Calculations on the (001) surface of LaScSi (I4/mmm) with r2SCAN yield a surface formation energy of 0.62 J/m2.
With PBEsol, we obtain for Pr3RuGe2 (Pnma) a G of 28 GPa and a modulus of elasticity of 75 GPa.
Calculations on ScPd (Fm-3m) with r2SCAN yield a vF (rms) of 5.44 10⁵ m/s, a plasma energy along the a direction of 5.46 eV, a b-axis plasma frequency of 5.46 eV and a plasma energy along the c direction of 5.46 eV.
Calculations on SrCa3La2Bi2O12 (P1, triclinic) with PBEsol, on the structure from r2SCANh, of the electrons alone, at long wavelengths yield a refractive index calculated with the PBEsol functional of 2.126 and a birefringence at the GGA-PBEsol level of 0.035.
Calculations on PtSi3P2 (P1, triclinic) with an optimally tuned hybrid with spin-orbit coupling yield a computed E_gap of 0.86 eV.
Calculations on orthorhombic barium metaniobate(023) surface (C2221, orthorhombic) with r2SCAN yield a surface formation energy of 0.96 J/m2.
With r2SCAN, we obtain for ZrSnO4 (Cmmm, orthorhombic) a K0 of 209 GPa.
Calculations on the (100) surface of Tb3In5S12 (P21/m) with r2SCAN yield a surface formation energy of 0.65 J/m2.